DFT results

SCAN run on ZnPtSr in P6₃/mmc (remark: doubtful) finished: density of states within about 0.2 eV of the Fermi level = 0.359 states/eV per atom
DFT (r2SCAN) run on AuIn2 in Fm-3m, +1% biaxial strain in the (110) plane finished: density of states within about 0.2 eV of the Fermi level = 0.335 states/eV per atom, mean Fermi velocity = 12.01 10⁵ m/s, energy relative to the unstrained cell = 0.864 meV/atom, mean in-plane stress, positive in tension = 0.824 GPa
WC run on Ga₂CoRu in P4/mmm finished: density of states within about 0.2 eV of the Fermi level = 0.548 states/eV per atom, mean Fermi velocity = 4.069 10⁵ m/s
DFT (r2SCAN) run on erbium disilicide in P6/mmm (remark: not the ground state) finished: density of states within about 0.2 eV of the Fermi level = 1.593 states/eV per atom, mean Fermi velocity = 2.615 10⁵ m/s, spin polarisation near the Fermi level = -66.21 %, largest spin moment on one atom = 2.713 μB
DFT (PBEsol) run on RbZn₄P₂Bi in R-3m finished: density of states within about 0.2 eV of the Fermi level = 0.176 states/eV per atom
DFT (PBEsol) run on Mg₃Au₂ in R-3m, lattice fixed to that of Au₂Ag₃ finished: density of states within about 0.2 eV of the Fermi level = 0.319 states/eV per atom
DFT (PBEsol) run on IrCoLuGe₂ in I-4m2 finished: density of states within about 0.2 eV of the Fermi level = 0.434 states/eV per atom, shear modulus (Hill average) = 72.89 GPa, Young's modulus (Hill average) = 189.8 GPa, elastic constant C11 = 230.2 GPa, elastic constant C12 = 123.6 GPa, elastic constant C13 = 114.2 GPa
DFT (r2SCAN) run on SrPdAuAg in I-4m2 finished: density of states within about 0.2 eV of the Fermi level = 0.256 states/eV per atom, mean Fermi velocity = 8.614 10⁵ m/s, Drude plasma energy (mean over directions) = 4.961 eV, Drude plasma energy (in the basal plane) = 5.038 eV, Drude plasma energy (along c) = 4.804 eV, resistivity times mean free path, ρλ (mean over directions) = 18.02 10⁻¹⁶ Ω m²